Calculated properties

r2SCAN+rVV10 predicts that BaHfSe2S (P4/mmm) has a first-order pressure coefficient of the electronic gap of -25.5 meV/GPa, a calculated volumetric deformation potential of the energy gap of 1.88 eV, a calculated dE_g^dir/d ln V of 2.58 eV and a bulk modulus −V(∂P/∂V) of 73.9 GPa. r²SCAN predicts that MgO (magnesium monoxide) (P3m1) has a first-order pressure coefficient of the electronic gap of 43.0 meV/GPa, a calculated volumetric deformation potential of the energy gap of -5.38 eV, a calculated dE_g^dir/d ln V of -5.38 eV and a bulk modulus −V(∂P/∂V) of 125 GPa. In experiments on MgO (periclase, Fm-3m), the bulk modulus is 159.9 GPa (single crystal, 298 K, isothermal, ultrasonic interferometry).